Calculated properties

## amorphous InGaZnO_x (In/Ga/Zn molar ratio 2/1/2), Zn atom (bonded to 4 O; 2.61 Å from the defect) at an O vacancy (charge 0; the missing O was bonded to 2 In and 1 Zn; nearest metals In at 1.9 Å, Zn at 2.3 Å, Zn at 2.6 Å, In at 2.7 Å and Zn at 3.2 Å)
r2SCAN meta-GGA results
remark: not checked against measurements; a learned potential made the glass; it may ionize in a larger cell; with the core hole its sign may differ
initial-state Zn 1s binding energy relative to the average for zinc in the defect-free film: 0.22 eV
ΔE_B(Zn 1s, initial state) with respect to the same site in the defect-free cell: -0.04 eV

## non-crystalline Ga-Zn oxide of metal composition Ga:Zn = 1:1, Zn atom (bonded to 4 O; 3.11 Å from the defect) at an O vacancy (charge +2; the missing O was bonded to 2 Ga and 1 Zn; nearest metals Zn at 1.5 Å, Ga at 2.1 Å, Ga at 2.9 Å, Zn at 3.1 Å and Ga at 3.3 Å)
r2SCAN meta-GGA results
remark: not checked against measurements; a learned potential made the glass; includes a lasting rearrangement of the glass; without the cell's charged background, about 0.2 eV higher per unit of positive charge; with the core hole its sign may differ
initial-state Zn 1s binding energy relative to the average for zinc in the defect-free film: -0.43 eV
ΔE_B(Zn 1s, initial state) with respect to the same site in the defect-free cell: 0.19 eV

## amorphous InGaZnO_x (In/Ga/Zn molar ratio 2/1/3), Zn atom (bonded to 4 O; 2.83 Å from the defect) at an O vacancy holding two H (charge +2; as one H on metal and a hydroxyl; the missing O was bonded to 2 In and 2 Zn; nearest metals In at 2.1 Å, In at 2.2 Å, Zn at 2.6 Å, Zn at 3.1 Å and Zn at 3.2 Å)
r2SCAN meta-GGA results
remark: not checked against measurements; a learned potential made the glass; without the cell's charged background, about 0.2 eV higher per unit of positive charge; with the core hole its sign may differ
initial-state Zn 1s binding energy relative to the average for zinc in the defect-free film: 0.38 eV
ΔE_B(Zn 1s, initial state) with respect to the same site in the defect-free cell: 0.16 eV

## amorphous In-Ga-Zn oxide (In:Ga:Zn = 1:3:6), Zn atom (bonded to 3 O; to 4 O without the defect; 2.23 Å from the defect) at an O vacancy (charge +2; the missing O was bonded to 1 Ga and 3 Zn; nearest metals Zn at 2.2 Å, Ga at 2.3 Å, Zn at 2.5 Å, Zn at 2.6 Å and Ga at 3.1 Å)
r2SCAN meta-GGA results
remark: not checked against measurements; a learned potential made the glass; includes a lasting rearrangement of the glass; without the cell's charged background, about 0.2 eV higher per unit of positive charge; with the core hole its sign may differ
initial-state Zn 1s binding energy relative to the average for zinc in the defect-free film: 0.95 eV
ΔE_B(Zn 1s, initial state) with respect to the same site in the defect-free cell: 0.26 eV

## non-crystalline In-Zn oxide of metal composition In:Zn = 1:5, Zn atom (neighbours O at 1.89, 1.95, 1.96 and 2.06 Å; nearest metal Zn at 2.74 Å), melt-quench model no. 3, without defects
r2SCAN meta-GGA results
remark: not checked against measurements; a learned potential made the glass
initial-state Zn 1s binding energy relative to the average for zinc in the defect-free film: -0.11 eV

## non-crystalline In-Zn oxide of metal composition In:Zn = 1:2, Zn atom (bonded to 5 O; 3.94 Å from the defect) at an O vacancy holding two H (charge 0; as two H on metals; the missing O was bonded to 1 In and 3 Zn; nearest metals Zn at 1.9 Å, Zn at 2.0 Å, In at 2.1 Å, Zn at 2.7 Å and Zn at 2.9 Å)
r2SCAN meta-GGA results
remark: not checked against measurements; a learned potential made the glass; with the core hole its sign may differ
initial-state Zn 1s binding energy relative to the average for zinc in the defect-free film: -0.47 eV
ΔE_B(Zn 1s, initial state) with respect to the same site in the defect-free cell: -0.12 eV

## non-crystalline In-Zn oxide of metal composition In:Zn = 2:1, Zn atom (bonded to 4 O; 3.04 Å from the defect) at an O vacancy (charge +2; the missing O was bonded to 3 In; nearest metals In at 2.3 Å, In at 2.7 Å, In at 2.8 Å, Zn at 2.9 Å and Zn at 3.0 Å)
r2SCAN meta-GGA results
remark: not checked against measurements; a learned potential made the glass; includes a lasting rearrangement of the glass; without the cell's charged background, about 0.2 eV higher per unit of positive charge; with the core hole its sign may differ
initial-state Zn 1s binding energy relative to the average for zinc in the defect-free film: 0.28 eV
ΔE_B(Zn 1s, initial state) with respect to the same site in the defect-free cell: 0.27 eV

## non-crystalline Ga-Zn oxide of metal composition Ga:Zn = 2:1, Zn atom (bonded to 5 O; 2.55 Å from the defect) at interstitial H (charge -1; as a hydroxyl; nearest metals Zn at 2.4 Å, Ga at 2.4 Å, Ga at 2.4 Å, Zn at 2.5 Å and Ga at 2.6 Å)
r2SCAN meta-GGA results
remark: not checked against measurements; a learned potential made the glass; metals trap two of the electrons; includes a lasting rearrangement of the glass; without the cell's charged background, about 0.2 eV higher per unit of positive charge; with the core hole its sign may differ
initial-state Zn 1s binding energy relative to the average for zinc in the defect-free film: -0.34 eV
ΔE_B(Zn 1s, initial state) with respect to the same site in the defect-free cell: 0.33 eV

## amorphous In-Ga-Zn oxide (In:Ga:Zn = 1:1:2), Zn atom (bonded to 4 O; 3.30 Å from the defect) at an O vacancy with one H 4.3 Å away (charge -1; as H on metal; the missing O was bonded to 2 In and 2 Zn; the metals nearest to the vacant site are In at 1.7 Å, Zn at 1.9 Å, Zn at 2.0 Å, Zn at 2.6 Å and Zn at 3.3 Å)
r2SCAN meta-GGA results
remark: not checked against measurements; a learned potential made the glass; it may ionize in a larger cell; metals trap two of the electrons, and in HSE06 such forms are almost never as stable as charge +1; includes a lasting rearrangement of the glass; without the cell's charged background, about 0.2 eV higher per unit of positive charge; with the core hole its sign may differ
initial-state Zn 1s binding energy relative to the average for zinc in the defect-free film: 0.14 eV
ΔE_B(Zn 1s, initial state) with respect to the same site in the defect-free cell: -0.22 eV

## non-crystalline Ga-Zn oxide of metal composition Ga:Zn = 1:2, Zn atom (bonded to 4 O; 3.63 Å from the defect) at interstitial H (charge -1; as H on metal; nearest metals Zn at 1.7 Å, Zn at 1.8 Å, Zn at 1.9 Å, Zn at 2.6 Å and Zn at 3.3 Å)
r2SCAN meta-GGA results
remark: not checked against measurements; a learned potential made the glass; usually not the lowest form at this charge; without the cell's charged background, about 0.2 eV higher per unit of positive charge; with the core hole its sign may differ
initial-state Zn 1s binding energy relative to the average for zinc in the defect-free film: -0.19 eV
ΔE_B(Zn 1s, initial state) with respect to the same site in the defect-free cell: 0.01 eV

## non-crystalline Ga-Zn oxide of metal composition Ga:Zn = 1:5, Zn atom (bonded to 4 O; 3.62 Å from the defect) at interstitial H (charge -1; as a hydroxyl; nearest metals Zn at 2.3 Å, Zn at 2.4 Å, Zn at 2.6 Å, Ga at 2.6 Å and Zn at 2.6 Å)
r2SCAN meta-GGA results
remark: not checked against measurements; a learned potential made the glass; metals trap two of the electrons, and in HSE06 such forms are almost never as stable as charge +1; includes a lasting rearrangement of the glass; without the cell's charged background, about 0.2 eV higher per unit of positive charge; with the core hole its sign may differ
initial-state Zn 1s binding energy relative to the average for zinc in the defect-free film: -0.18 eV
ΔE_B(Zn 1s, initial state) with respect to the same site in the defect-free cell: 0.05 eV

## amorphous In-Ga-Zn oxide (In:Ga:Zn = 5:1:3), Zn atom (bonded to 5 O; 3.41 Å from the defect) at interstitial H (charge +1; as a hydroxyl; nearest metals Ga at 2.5 Å, In at 2.6 Å, In at 2.6 Å, In at 2.9 Å and In at 3.1 Å)
r2SCAN meta-GGA results
remark: not checked against measurements; a learned potential made the glass; without the cell's charged background, about 0.2 eV higher per unit of positive charge; with the core hole its sign may differ
initial-state Zn 1s binding energy relative to the average for zinc in the defect-free film: -0.01 eV
ΔE_B(Zn 1s, initial state) with respect to the same site in the defect-free cell: 0.06 eV

## amorphous InGaZnO4, Zn atom (bonded to 4 O; 3.92 Å from the defect) at an O vacancy holding one H (charge -1; as H on metal; the missing O was bonded to 3 In and 1 Zn; nearest metals In at 1.7 Å, Zn at 1.7 Å, In at 2.1 Å, In at 2.5 Å and Ga at 3.6 Å)
r2SCAN meta-GGA results
remark: not checked against measurements; a learned potential made the glass; it may ionize in a larger cell; metals trap two of the electrons, and in HSE06 such forms are almost never as stable as charge +1; without the cell's charged background, about 0.2 eV higher per unit of positive charge; with the core hole its sign may differ
initial-state Zn 1s binding energy relative to the average for zinc in the defect-free film: -0.01 eV
ΔE_B(Zn 1s, initial state) with respect to the same site in the defect-free cell: -0.02 eV

## amorphous InGaZnO_x (In/Ga/Zn molar ratio 1/1/4), Zn atom (bonded to 4 O; 3.00 Å from the defect) at an O vacancy (charge 0; the missing O was bonded to 3 Zn; nearest metals Zn at 1.6 Å, Zn at 1.7 Å, Zn at 2.1 Å, Zn at 3.0 Å and Zn at 3.0 Å)
r2SCAN meta-GGA results
remark: not checked against measurements; a learned potential made the glass; with the core hole its sign may differ
initial-state Zn 1s binding energy relative to the average for zinc in the defect-free film: -0.30 eV
ΔE_B(Zn 1s, initial state) with respect to the same site in the defect-free cell: 0.19 eV

## non-crystalline In-Zn oxide of metal composition In:Zn = 1:3, Zn atom (bonded to 4 O; 2.67 Å from the defect) at an O vacancy with one H 3.2 Å away (charge -1; as H on metal; the missing O was bonded to 4 Zn; the metals nearest to the vacant site are Zn at 1.5 Å, Zn at 1.6 Å, Zn at 2.0 Å, Zn at 2.7 Å and Zn at 3.2 Å)
r2SCAN meta-GGA results
remark: not checked against measurements; a learned potential made the glass; it may ionize in a larger cell; metals trap two of the electrons, and in HSE06 such forms are almost never as stable as charge +1; without the cell's charged background, about 0.2 eV higher per unit of positive charge; with the core hole its sign may differ
initial-state Zn 1s binding energy relative to the average for zinc in the defect-free film: 0.23 eV
ΔE_B(Zn 1s, initial state) with respect to the same site in the defect-free cell: 0.17 eV

## amorphous InGaZnO_x (In/Ga/Zn molar ratio 3/1/2), Zn atom (bonded to 4 O; 3.71 Å from the defect) at an O vacancy with one H 4.0 Å away (charge -1; as H on metal; the missing O was bonded to 2 In and 2 Zn; the metals nearest to the vacant site are In at 1.3 Å, In at 1.7 Å, In at 2.8 Å, Zn at 3.8 Å and Ga at 3.8 Å)
r2SCAN meta-GGA results
remark: not checked against measurements; a learned potential made the glass; metals trap two of the electrons, and in HSE06 such forms are almost never as stable as charge +1; without the cell's charged background, about 0.2 eV higher per unit of positive charge; with the core hole its sign may differ
initial-state Zn 1s binding energy relative to the average for zinc in the defect-free film: 0.23 eV
ΔE_B(Zn 1s, initial state) with respect to the same site in the defect-free cell: 0.19 eV

## non-crystalline In-Zn oxide of metal composition In:Zn = 5:1, Zn atom (neighbours O at 2.01, 2.02, 2.03, 2.11 and 2.35 Å; nearest metal In at 2.84 Å), melt-quench model no. 4, without defects
r2SCAN meta-GGA results
remark: not checked against measurements; a learned potential made the glass
initial-state Zn 1s binding energy relative to the average for zinc in the defect-free film: 0.24 eV

## amorphous InGaZnO_x (In/Ga/Zn molar ratio 2/1/1), Zn atom (bonded to 5 O; 3.70 Å from the defect) at an O vacancy with one H 2.1 Å away (charge -1; as H on metal; the missing O was bonded to 2 In and 1 Ga; the metals nearest to the vacant site are Ga at 1.5 Å, In at 1.7 Å, In at 2.3 Å, Ga at 3.8 Å and In at 3.9 Å)
r2SCAN meta-GGA results
remark: not checked against measurements; a learned potential made the glass; metals trap two of the electrons, and in HSE06 such forms are almost never as stable as charge +1; without the cell's charged background, about 0.2 eV higher per unit of positive charge; with the core hole its sign may differ
initial-state Zn 1s binding energy relative to the average for zinc in the defect-free film: -0.24 eV
ΔE_B(Zn 1s, initial state) with respect to the same site in the defect-free cell: -0.20 eV

## amorphous InGaZnO_x (In/Ga/Zn molar ratio 3/1/1), Zn atom (bonded to 4 O; 3.91 Å from the defect) at interstitial H (charge -1; as H on metal; nearest metals Zn at 1.6 Å, In at 2.3 Å, In at 2.6 Å, Zn at 3.7 Å and Ga at 3.7 Å)
r2SCAN meta-GGA results
remark: not checked against measurements; a learned potential made the glass; usually not the lowest form at this charge; includes a lasting rearrangement of the glass; without the cell's charged background, about 0.2 eV higher per unit of positive charge; with the core hole its sign may differ
initial-state Zn 1s binding energy relative to the average for zinc in the defect-free film: -0.21 eV
ΔE_B(Zn 1s, initial state) with respect to the same site in the defect-free cell: -0.03 eV

## non-crystalline Ga-Zn oxide of metal composition Ga:Zn = 5:1, Zn atom (bonded to 4 O; 3.36 Å from the defect) at interstitial H (charge +1; as a hydroxyl; nearest metals Ga at 2.4 Å, Ga at 2.4 Å, Ga at 2.8 Å, Ga at 3.0 Å and Ga at 3.1 Å)
r2SCAN meta-GGA results
remark: not checked against measurements; a learned potential made the glass; without the cell's charged background, about 0.2 eV higher per unit of positive charge; with the core hole its sign may differ
initial-state Zn 1s binding energy relative to the average for zinc in the defect-free film: -0.07 eV
ΔE_B(Zn 1s, initial state) with respect to the same site in the defect-free cell: 0.06 eV

## amorphous In-Ga-Zn oxide (In:Ga:Zn = 5:1:6), Zn atom (bonded to 4 O; 2.91 Å from the defect) at interstitial H (charge +1; as a hydroxyl; nearest metals In at 2.6 Å, In at 2.7 Å, In at 2.7 Å, Zn at 2.9 Å and Ga at 2.9 Å)
r2SCAN meta-GGA results
remark: not checked against measurements; a learned potential made the glass; includes a lasting rearrangement of the glass; without the cell's charged background, about 0.2 eV higher per unit of positive charge; with the core hole its sign may differ
initial-state Zn 1s binding energy relative to the average for zinc in the defect-free film: -0.01 eV
ΔE_B(Zn 1s, initial state) with respect to the same site in the defect-free cell: 0.17 eV

## amorphous InGaZnO_x (In/Ga/Zn molar ratio 1/2/1), Zn atom (bonded to 4 O; 2.25 Å from the defect) at an O vacancy with one H 3.9 Å away (charge -1; as H on metal; the missing O was bonded to 1 In and 2 Ga; the metals nearest to the vacant site are In at 1.4 Å, Ga at 1.7 Å, Zn at 2.2 Å, Ga at 2.8 Å and Zn at 3.6 Å)
r2SCAN meta-GGA results
remark: not checked against measurements; a learned potential made the glass; metals trap two of the electrons, and in HSE06 such forms are almost never as stable as charge +1; without the cell's charged background, about 0.2 eV higher per unit of positive charge; with the core hole its sign may differ
initial-state Zn 1s binding energy relative to the average for zinc in the defect-free film: 0.17 eV
ΔE_B(Zn 1s, initial state) with respect to the same site in the defect-free cell: -0.05 eV

## amorphous In-Zn oxide (In:Zn = 1:1), Zn atom (bonded to 4 O; 3.69 Å from the defect) at an O vacancy (charge 0; the missing O was bonded to 1 In and 2 Zn; nearest metals In at 1.2 Å, Zn at 1.8 Å, Zn at 1.8 Å, In at 3.4 Å and Zn at 3.5 Å)
r2SCAN meta-GGA results
remark: not checked against measurements; a learned potential made the glass; with the core hole its sign may differ
initial-state Zn 1s binding energy relative to the average for zinc in the defect-free film: -0.13 eV
ΔE_B(Zn 1s, initial state) with respect to the same site in the defect-free cell: -0.07 eV

## amorphous InGaZnO_x (In/Ga/Zn molar ratio 4/2/3), Zn atom (bonded to 4 O; 3.61 Å from the defect) at an O vacancy (charge +2; the missing O was bonded to 2 In, 1 Ga and 1 Zn; nearest metals In at 2.1 Å, Zn at 2.3 Å, Ga at 2.5 Å, In at 2.7 Å and In at 3.4 Å)
r2SCAN meta-GGA results
remark: not checked against measurements; a learned potential made the glass; without the cell's charged background, about 0.2 eV higher per unit of positive charge; with the core hole its sign may differ
initial-state Zn 1s binding energy relative to the average for zinc in the defect-free film: 0.16 eV
ΔE_B(Zn 1s, initial state) with respect to the same site in the defect-free cell: 0.03 eV

## amorphous InGaZnO_x (In/Ga/Zn molar ratio 1/3/2), Zn atom (bonded to 4 O; 3.73 Å from the defect) at an O vacancy with one H 2.2 Å away (charge -1; as H on metal; the missing O was bonded to 3 Ga; the metals nearest to the vacant site are Ga at 1.6 Å, Ga at 1.6 Å, Ga at 2.5 Å, Ga at 3.2 Å and Ga at 3.3 Å)
r2SCAN meta-GGA results
remark: not checked against measurements; a learned potential made the glass; metals trap two of the electrons, and in HSE06 such forms are almost never as stable as charge +1; without the cell's charged background, about 0.2 eV higher per unit of positive charge; with the core hole its sign may differ
initial-state Zn 1s binding energy relative to the average for zinc in the defect-free film: -0.56 eV
ΔE_B(Zn 1s, initial state) with respect to the same site in the defect-free cell: -0.06 eV